Computed values

At the r2SCAN with half a core hole level, an O atom (of a hydroxyl; neighbours Ga at 1.88 Å (which has 4 O), In at 2.18 Å (5 O); H at 0.988 Å; 0.99 Å from the defect) at interstitial H (charge +1; as a hydroxyl; nearest metals Ga at 2.3 Å, In at 2.8 Å, In at 2.9 Å, In at 3.2 Å and In at 3.3 Å) in amorphous InGaZnO4 of low density (5.53 g/cm³) (remark: such values missed their lab check; a learned potential made the glass) shows a shift of the onset of the O K-edge absorption (relative to the same atom without the defect) of 2.00 eV and a shift of the centroid of the O K-edge absorption (relative to the same atom without the defect) of 1.39 eV.